First-principles data

polar orthorhombic (Pca21) ZrO2 with Ba on 6.25% of the cation sites and W on 6.25% of the cation sites (stress-free, one quasi-random Zr28Ba2W2O64 cell, single domain, axis 1 the long one and 3 along the polarization as counted from fluorite) was studied in LDA (remark: not checked against measurements), where its stiffness coefficient C11 equals 329 GPa, its stiffness coefficient C22 equals 351 GPa, its stiffness coefficient C33 equals 322 GPa, its stiffness coefficient C23 equals 139 GPa, its stiffness coefficient C13 equals 114 GPa and its stiffness coefficient C12 equals 146 GPa.
Within transition-state theory on rev-vdW-DF2//r2SCAN+rVV10, the reaction benzaldehyde → C7H5O* + H* (by C-H scission) on clean (0001) facet of Ru (1.01 nm² surface unit cell, gas-phase pressure of 10 Pa) (remark: this method missed its lab check on sticking probabilities; assumes that the H is carried off) is found to have a log10(r_net / s⁻¹) per site at 150 °C, competing reactions neglected of 4.4, a log10(r_net / s⁻¹) per site at 250 °C, competing reactions neglected of 4.3, a log10(r_net / s⁻¹) per site at 350 °C, competing reactions neglected of 4.3 and a log10(r_net / s⁻¹) per site at 450 °C, competing reactions neglected of 4.3.
Within RPBE on rescaled r2SCAN geometries, an unsupported (110) film with a thickness of 0.38 nm, made of nickel disilicide (space group Fm-3m) (2 monolayers, 300 K, transport along [1-10]) (remark: not checked against measurements) is found to have a ballistic conductance per unit width of 2.23 G₀/nm, a G_ballistic/A of 0.445 ×10¹⁵ S/m², a conductance per unit cross section relative to bulk in the ballistic limit of 0.748 and an electrical conductivity normalized to the bulk value for the same constant relaxation time of 0.619.
gaseous SnMe3(SiMe3) (name: trimethyl(trimethylsilyl)tin) was studied in ωB97X-D3(BJ), where its ZPE correction equals 5.996 eV.
Ga replacing Si neighboring N replacing O in alpha-quartz silicon(IV) oxide (space group P3_221) (charge +1, spin 1/2, about C1 symmetry, nucleus: Si with 3 O at 1.59 to 1.63 Å and 1 N at 1.82 Å, 1.82 Å from the atom with the most spin) was studied in DD-PBE0 on HSE06 geometries, where its N↑ − N↓ in the atom's Voronoi cell equals 0.006 electrons.
Within r2SCAN+rVV10//rev-vdW-DF2, the reaction SiOC(CH3)(CHC(CH3)(O))* → acac* + Si* on Ni/Si-terminated NiSi(010) (axes b < a < c) (acac: acetylacetonate) (remark: not checked against measurements) is found to have a surface reaction energy ΔE, each adsorbate in its own cell of -0.70 eV.
Within HSE06 on r2SCAN geometries, an O atom (bonded to 1 In, 1 Ga and 2 Zn; 3.53 Å from the defect) at interstitial H (charge -1; as H on metal; nearest metals Ga at 1.6 Å, Zn at 2.9 Å, Ga at 3.2 Å, In at 3.2 Å and Ga at 3.3 Å) in amorphous InGaZnO4 (remark: such values missed their lab check; a learned potential made the glass; usually not the lowest form at this charge) is found to have an electric quadrupole coupling constant C_Q of the O-17 nucleus of -3.69 MHz.
O replacing N neighboring the Al vacancy in 2H-aluminium nitride (charge +1, spin 3/2, about Cs symmetry, nucleus: Al with 4 N at 1.87 to 1.88 Å, 1.88 Å from the atom with the most spin, mean of 2 alike, the lower in isotropic coupling's size of 2 such) was studied in DD-PBE0 on HSE06 geometries (remark: a state with opposed spins is lower; the ground state is unsure), where its aluminum-27 nuclear quadrupole coupling eQV_zz/h equals -3.06 MHz and its N↑ − N↓ in the atom's Voronoi cell equals 0.001 electrons.
Within RPBE, hcp Ru(0001) capped with CsCl-type OsSi(110) (stack given from the bottom up, 15/8 in-plane cell matching, maximum strain 1.2%, parallel close-packed rows) (remark: the same calculation in r2SCAN missed its lab check; an idealized interface) is found to have a work of adhesion between the lower Ru and the upper OsSi of 3.59 J/m^2.
Within transition-state theory on rev-vdW-DF2//r2SCAN+rVV10, (cyclopentadienyl)tris(dimethylamido)hafnium adsorbed on a full inhibitor layer of 1-hexyne (bound by BuCCH → C6H9* + ½ H2; 6.1 per nm²), less one molecule per cell, on clean (111) facet of Cu (1.48 nm² surface unit cell, gas-phase pressure of 10 Pa) (remark: not checked against measurements; with estimated vibrations) is found to have a base-10 logarithm of the equilibrium fractional coverage of the intact adsorbate at 250 °C, without reactions of -10.3.
Within RPBE ΔSCF on r2SCAN+rVV10 geometries, a surface Ti atom (bonded to 5 N, and to O of the adsorbate; 0.1 Å below the adsorbate-free surface's top heavy atom; one of 4 alike) beside intact adsorbed Hf(OMe)4 on clean TiN(100) (surface coverage 0.86 nm⁻²) (remark: its lab check passed, but had no case like this; its calibration, in a metal, may not carry over) is found to have a Ti 2p3/2 core-level binding energy (CLBE, Fermi-level reference, aligned to one measured peak) of 454.81 eV.
Within RPBE//rev-vdW-DF2, Cl/CoSi(100) adlayer system with atomic Cl on the mixed Co/Si termination (slab area 1.17 × 10⁻¹⁴ cm² per cell) (remark: not checked against measurements; the surface itself rearranges) is found to have an average formation energy per adsorbate at a coverage of 8.5 nm⁻², relative to gas-phase Cl2 of -1.24 eV, an average formation energy per adsorbate at a coverage of 10.2 nm⁻², relative to gas-phase Cl2 of -1.01 eV, an average formation energy per adsorbate at a coverage of 11.1 nm⁻², relative to gas-phase Cl2 of -0.87 eV and an average formation energy per adsorbate at a coverage of 13.7 nm⁻², relative to gas-phase Cl2 of -0.52 eV.
Within rev-vdW-DF2, the band of the antisymmetric Si-Cl stretch of Cl bonded to Si (2 modes per cell) at the reacting site after the step SiHCl3(g) → SiCl3* + H* (at two bonded surface atoms (bare Si and bare Si)) on Si(110) slab with H atoms on the remaining surface sites (computational cell 1.3 nm² in area) (remark: not checked against measurements; the product may have lower forms) is found to have an integrated IR absorption intensity per cell, polarised along the surface normal of 0.9 km/mol.
Within PBE0-D3(BJ), the gas-phase reaction Ba(NEt2)2 → Ba(NEt2) + NEt2 is found to have a d(Ba-N) to the leaving ligand in the reactant of 2.424 angstrom, a summed Wiberg-Mayer bond order to the departing ligand of 0.36, a k_rel (relaxed force constant) of the bond undergoing dissociation of 126 N/m, a Bader charge of the leaving ligand in the reactant of -0.75 e and a D_e to unrelaxed fragments of 263 kJ mol⁻¹.
the gas-phase reaction HfCp2Cl2 + B(OH)(OSiH3)2 → Hf(OB(OSiH3)2)CpCl2 + CpH (second reactant: a molecular model of boron's hydroxyl; surface modeled: silica) was studied in r2SCAN-D4//ωB97X-D3(BJ) (remark: not checked against measurements), where its enthalpy of reaction at 298 K equals -10.9 kJ mol⁻¹.
Within r2SCAN-D4//ωB97X-D3(BJ), the gas-phase dissociative electron attachment e⁻ + GaH2Ph → GaH2 + Ph⁻ (remark: not checked against measurements) is found to have an E_th (thermochemical, 0 K) of 2.60 eV.
The reaction O-H* + (O)2AlMe* → (O)3Al* + CH4 (later ligand exchange; following O-H* + AlMe3 → O-AlMe2* + CH4 and then O-H* + O-AlMe2* → (O)2AlMe* + CH4; the grafted Al is bonded to one Al, two O and one OH of the surface) on hydroxylated α-Al2O3(0001), with 15.3 bridging OH per nm² (1.37 nm² cell) was studied in transition-state theory on HSE06-D3(BJ)//r2SCAN+rVV10 (remark: r2SCAN+rVV10 missed its lab check on barriers), where its log₁₀ of the first-order rate constant for barrier crossing at 100 °C, in s⁻¹ equals -14.5, its log₁₀ of the first-order rate constant for barrier crossing at 200 °C, in s⁻¹ equals -8.9, its log₁₀ of the first-order rate constant for barrier crossing at 300 °C, in s⁻¹ equals -5.3 and its log₁₀ of the first-order rate constant for barrier crossing at 400 °C, in s⁻¹ equals -2.7.
Within rev-vdW-DF2 on r2SCAN+rVV10 geometries, one Sn atom on free-standing monolayer h-BN with a six-atom hole (one ring) whose 6 rim atoms each carry one H (remark: the same calculation in r2SCAN+rVV10 missed its lab check) is found to have an adsorption energy at the most stable site, relative to the isolated atom (positive = bound) of 0.63 eV, a ΔE_TS for atom permeation, referenced to the gas-phase atom of 0.28 eV, a ΔE at the most stable site, relative to an adatom on the defect-free sheet of -0.12 eV and a transition-state energy for passing through the sheet, relative to an adatom on the pristine sheet of 0.80 eV.
Within optB88-vdW//rev-vdW-DF2, the NH adsorbate on a Si/Ti-terminated (131) slab of C54-type TiSi2 (bulk axes a < b < c) (remark: the same calculation in rev-vdW-DF2 missed its lab check) is found to have an E_f (vs. NH3(g), H2(g)) of -1.33 eV.
dissociation of adsorbed C2H4 into CH2CH* and H* on Al-terminated Al3Ti(110) was studied in harmonic transition-state theory on RPBE//rev-vdW-DF2, where its log10 of the reverse reaction rate per site in s⁻¹ at unit coverages and 300 °C equals 8.8 and its log₁₀ of the surface reaction probability per collision from the gas phase at 300 °C equals -11.7.
Within r2SCAN, polar orthorhombic (Pca21) ZrO2 with Gd on 6.25% of the cation sites and compensating vacancies on 1.56% of the O sites (in-plane lattice fixed to the polar phase's (111) plane at 0% biaxial strain, most stable orientation of this phase, one Zr30Gd2O63 special quasirandom structure) (remark: not checked against measurements; 4f levels left out) is found to have a calculated band gap (counting any defect levels) of 3.99 eV.
H2 adsorbed on Al-terminated RuAl(100) precovered with 1.9 tmm per nm² (1.07 nm² cell, tmm: trimethylenemethane) was studied in optB88-vdW//rev-vdW-DF2 (remark: the same calculation in rev-vdW-DF2 missed its lab check on clean surfaces), where its adsorption energy, with more negative values meaning stronger binding equals -0.09 eV and its change in adsorption energy relative to the clean surface (positive = weaker binding) equals -0.03 eV.
the product complex of the gas-phase reaction Hf(CH3)2Cp2 + SiH(NH2)3 → HfH(CH3)Cp2 + Si(CH3)(NH2)3 (singlet; second reactant: a molecular model of a hydride on nitride; surface modeled: silicon nitride) was studied in r2SCAN-D4//ωB97X-D3(BJ) (remark: not checked against measurements), where its H_rel (298 K, separated reactants as zero) equals -54.0 kJ mol⁻¹.
the gas-phase reaction TiCl(NH2)3 → Ti(NH2)3 + Cl was studied in ωB97M-V//PBE0-D3(BJ), where its bond dissociation enthalpy at 298 K equals 428.4 kJ mol⁻¹, its Gibbs free energy of reaction at 298 K and 1 bar equals 385 kJ mol⁻¹, its Gibbs free energy of reaction at 500 K and 1 bar equals 356 kJ mol⁻¹ and its Gibbs free energy of reaction at 700 K and 1 bar equals 327 kJ mol⁻¹.
CH2CHCH2 adsorbed on the Al/Ir-terminated IrAl(110) surface was studied in RPBE//rev-vdW-DF2 (remark: the same calculation in rev-vdW-DF2 missed its lab check), where its E_f (vs. CH4(g), H2(g)) equals 3.01 eV.
Within r2SCAN with half a core hole, an O atom (neighbours Ga at 1.85 Å (which has 4 O), Ga at 1.92 Å (5 O), Zn at 1.99 Å (4 O)) in amorphous In-Ga-Zn oxide (In:Ga:Zn = 2:1:2) (defect-free, quenched sample 3, 1 eV broadening, energy scale calibrated to ZnO's measured peak) (remark: such values missed their lab check; a learned potential made the glass) is found to have an O K-edge absorption threshold (taken at a cross-section of 0.25 Mb) of 532.14 eV, an O K-edge XAS centroid (528–548 eV) of 539.14 eV, an energy position of peak 1 of 4 in the O K-edge X-ray absorption near-edge structure of 534.6 eV, an O K-edge absorption peak energy (2nd of 4 peaks) of 536.4 eV, a hν at O K-edge XAS peak 3 of 4 of 541.1 eV and a location of the 4th of 4 maxima in the O K-edge absorption cross-section of 544.9 eV.
the gas-phase reaction GaMe2(nBu) → GaHMe2 + C4H8 (C4H8: 1-butene) was studied in transition-state theory on ωB97M(2)//PBE0-D3(BJ) (remark: not checked against measurements), where its log10[k∞(200 °C)/s⁻¹] equals -2.6, its log10[k∞(300 °C)/s⁻¹] equals 0.2 and its log10[k∞(400 °C)/s⁻¹] equals 2.2.
the gas-phase reaction GeCl3(OiPr) → GeHCl3 + Me2CO was studied in CCSD(T)//PBE0-D3(BJ) (remark: not checked against measurements), where its enthalpy of activation, ΔH‡, at T = 298 K for one step equals 258.1 kJ mol⁻¹.
carbon (space group Fd-3m) ((111)[1-10] shear loading, all other σ_ij = 0) was studied in r2SCAN, where its strain perpendicular to the slip plane at a shear strain of 1.4% equals 0.0 %, its strain perpendicular to the slip plane at a shear strain of 3.5% equals 0.0 %, its strain perpendicular to the slip plane at a shear strain of 7% equals 0.2 %, its strain perpendicular to the slip plane at a shear strain of 10.5% equals 0.5 %, its strain perpendicular to the slip plane at a shear strain of 14% equals 0.9 % and its strain perpendicular to the slip plane at a shear strain of 17.5% equals 1.3 %.
Within r2SCAN + Landauer transport, the Σ57 (445)[1-10] symmetric tilt grain boundary in fcc Al (remark: this method missed its lab check) is found to have a RA product of 0.292 fΩ m², an electron reflection coefficient R (mean) of 28.9 % and a Landauer conductance per unit cross-sectional area of 0.9920 ×10¹⁵ S/m².
Vacancy-assisted Cu migration in tungsten monocarbide (space group P-6m2) (substitutional on the W site, paired with V_W) was studied in optB86b-vdW on r2SCAN geometries (remark: not checked against measurements; activation energies built on it missed their lab check), where its activation energy for migration within the (001) plane equals 3.31 eV, its E_m (3D), upper bound equals 4.21 eV and its highest saddle-point energy for solute jumps, relative to the most stable solute–vacancy pair equals 1.64 eV.
the gas-phase dissociative electron attachment e⁻ + AlH(iBu) → Al(iBu) + H⁻ was studied in PBE0-D3(BJ)//ωB97X-D3(BJ) (remark: not checked against measurements), where its E_th (thermochemical, 0 K) equals 1.50 eV.